DFT results

Task: estimate the HSE06 on r2SCAN+rVV10 geometries result for a free-standing La2O3 (0001) thin film of 4 cation layers (hexagonal, P-3m1) (2 excess O per face, as peroxide, per 53 Å² cell, 2×2 supercell, hkl referred to 3.9 × 3.9 × 6.1 Å) (remark: this method missed its lab check; the k-mesh can miss a band edge).
Answer: ionization energy from the bulk VBM averaged over both surfaces 6.13 eV

Task: estimate the r2SCAN+rVV10 result for rock salt AlN with Mg on 18.8% of the cation sites and compensating vacancies on 6.25% of the N sites (stress-free, one quasi-random Al39Mg9N45 cell).
Answer: mean q_B(Al) 2.52 e, mean q_B(Mg) 1.71 e and mean q_B(N) -2.53 e

Task: estimate the collision-limit rate theory on ωB97M-V//ωB97X-D3(BJ) (ωB97X-V for some structures) result for the protolysis reaction MoCl5(g) + CH3C(O)OH(g) → Mo(CH3C(O)O)Cl4(g) + HCl(g) (remark: this method missed its lab check on rates; no saddle was found, and the real rate may be far lower).
Answer: upper-bound log₁₀[k_∞(100 °C)/(cm³ molec⁻¹ s⁻¹)] -9.5, upper-bound log₁₀[k_∞(200 °C)/(cm³ molec⁻¹ s⁻¹)] -9.5, upper-bound log₁₀[k_∞(300 °C)/(cm³ molec⁻¹ s⁻¹)] -9.5 and upper-bound log₁₀[k_∞(400 °C)/(cm³ molec⁻¹ s⁻¹)] -9.5

Task: estimate the rev-vdW-DF2 result for SiH3Cl adsorbed on Ru/Si-terminated CsCl-type RuSi(110) precovered with 2.1 tmm per nm² (0.97 nm² cell, tmm: trimethylenemethane) (remark: it may split as it lands).
Answer: d(Si_ads–Ru_surf), shortest 2.39 Å, shortest silicon-silicon bond from adsorbate to surface 2.84 Å, d(H_ads–Ru_surf), shortest 1.67 Å, longest Si-H bond length in the adsorbate 1.88 Å and adsorbate Si–Cl bond length 2.11 Å

Q: What does hybrid DFT (HSE06) give for Al on Hf's site in HfO2 in Pca21 (net spin 2 μB at charge +1 and 1 μB at charge 0) (remark: the same atoms are lower as another defect; such barriers missed their lab check, and real ones can be far lower)?
A: The height of the crossing point above the initial-state minimum in the configuration coordinate diagram, hole capture at q = 0 is 0.10 eV.

Task: estimate the BEEF-vdW on rev-vdW-DF2 geometries result for an ordered monolayer of the phosphonic acid C6H2F5O3P (R-PO(OH)2 → RPO3H* + ½ H2, R = pentafluorophenyl) on bare (110)-oriented tantalum surface (remark: not checked against measurements; a small difference, which magnifies errors).
Answer: differential reaction energy per molecule from 3.26 to 3.72 molecules/nm² (negative = favorable) -1.8 eV and differential reaction energy per molecule from 3.72 to 4.35 molecules/nm² (negative = favorable) -2.1 eV

Q: What does DFT (r2SCAN) give for a Ge atom occupying an Al lattice site paired with a Zn atom occupying an Al lattice site in sapphire (aluminum(III) oxide) (ground-state configuration in each charge state) (remark: the supercell may bias an open shell's anisotropy; not checked against measurements)?
A: The dE_f/dε_∥ ((001) biaxial strain, tension positive, charge state +1, E_F = E_VBM) is -74 meV/%, the lowest slope of formation energy vs. tensile strain among defect orientations, uniaxial stress along [100], charge +1, Fermi level at the valence band maximum is -48 meV/% and the strain coefficient of the formation energy (tension positive) for uniaxial loading along [100] with free lateral relaxation, most positive over orientations, charge +1, Fermi level at E_V is -6 meV/%.

Q: What does r2SCAN-D4/SMD//B3LYP-D4 give for the aqueous cleavage of the Si-N bond of Si(NHSiH3)(OH)2-NHSiH3 (a cluster model of silicon nitride) by acid hydrolysis with H3O⁺ (3 further explicit waters, etchant at 1 mol/L, associative path) (remark: this method missed its lab check; the change with temperature is unreliable; ωB97M-V's Si-N barriers are far below those from measured etch rates)?
A: The log10 of the pseudo-first-order Eyring rate constant per bond in s⁻¹ at 80 °C and 1 mol/L etchant is 4.5.

Q: What does hybrid DFT (HSE06) give for Ir on Ti's site in tetragonal SrTiO3 in I4/mcm (charge +1, spin 1, about C1 symmetry, nucleus: Sr with 12 O at 2.64 to 2.87 Å, 3.4 Å from the atom with the most spin) (remark: some of the distortion may be the host's own; the sign means little, as η is near 1)?
A: The electric quadrupole coupling constant of strontium-87 is -7.51 MHz and the η is 0.90.

Task: estimate the DFT (PBEsol) result for zirconium(III) nitride in Fm-3m, #225 (pure shear stress on the (110) plane in the [1-10] direction) (remark: not checked against measurements; in r2SCAN an instability sets in before the peak).
Answer: critical engineering shear strain at the stress peak 17.5 %

Q: What does PBEsol ΔSCF on r2SCAN+rVV10 geometries give for a surface Mo atom (bonded to 10 Mo, and to Cl of the adsorbate; level with the adsorbate-free surface's top heavy atom; one of 6 alike) beside intact adsorbed WCl5 on bare Mo(110) (coverage 0.89 per nm²) (remark: its lab check passed, but had no case like this; at best metastable, as a reacted form is lower)?
A: The Mo 3d5/2 BE (vs. E_F, one-point calibration to experiment) is 227.71 eV and the Mo 3d5/2 core-level shift with respect to the substrate line is -0.19 eV.

Q: What does HSE06 on r2SCAN geometries give for an O atom (bonded to 3 Ga and 1 Zn; to 3 Ga without the defect; 3.50 Å from the defect) at an O vacancy holding one H (charge +1; as H on metal; the missing O was bonded to 3 Ga; nearest metals Ga at 1.6 Å, Ga at 2.0 Å, Ga at 3.0 Å, Ga at 3.1 Å and Zn at 3.3 Å) in amorphous oxide of Ga and Zn in the atomic ratio 5:1 (remark: such values missed their lab check; a learned potential made the glass; includes a lasting rearrangement of the glass)?
A: The ¹⁷O C_Q is 4.08 MHz.

Q: What does DFT (PBEsol) give for migration of the He interstitial in rock-salt tantalum(IV) carbide in Fm-3m, #225 (path: the lowest for long-range travel) (remark: not checked against measurements)?
A: The activation energy for migration is 0.67 eV, the migration volume (positive if pressure raises the barrier) is 1.7 Å³, the strain derivative of the migration barrier for biaxial strain in the (001) plane (tensile positive), minimum over orientations is -251 meV/%, the strain derivative of the migration barrier for biaxial strain in the (001) plane (tensile positive), maximum over orientations is 32 meV/%, the minimum strain derivative of the migration barrier over orientations, uniaxial stress along [100] (tensile strain positive) is -108 meV/% and the largest (most positive) strain coefficient of the migration energy among orientations, under uniaxial tension along [100] is 136 meV/%.

Q: What does ωB97M-V/C-PCM//B3LYP-D4 give for the aqueous cleavage of the Sc-N bond of ScCl2(H2O)-NHSc(OH)2(H2O) (a cluster model of ScN) by H3PO4 (3 further explicit waters, etchant at 1 mol/L, a path on which the metal first binds the new group) (remark: this method missed its lab check; the change with temperature is unreliable; rough, as its top isn't a saddle; the metal has fewer neighbors than in many solids, so may react far more easily than its film; the metal may hold too few waters; ωB97M-V's barriers on metals are below measured ones; forms with a further bridge, which can be much lower, were left out)?
A: The log10 of the pseudo-first-order Eyring rate constant per bond in s⁻¹ at 80 °C and 1 mol/L etchant is 1.7 and the log10 of the pseudo-first-order Eyring rate constant per bond in s⁻¹ at 160 °C and 1 mol/L etchant is 3.7.

Q: What does DFT-LDA give for Si/Sn co-doped tetragonal HfO2 (P42/nmc) with 6.25% Si and 6.25% Sn on the cation sites (no applied stress, one SQS realization with cell contents Hf28Si2Sn2O64) (remark: not checked against measurements; the tetragonal cell is distorted, and is tetragonal only on average)?
A: The average high-frequency dielectric constant ε_∞ is 5.03.

Task: estimate the LAK + defect scattering theory result for P on Si's site near Si on Nb's site in niobium disilicide in P6_222, #180 (remark: not checked against measurements; less reliable, as a host atom has left its site; another form has nearly the same energy).
Answer: Δρ_0,avg/c in the dilute limit 66.0 μΩ cm per at.%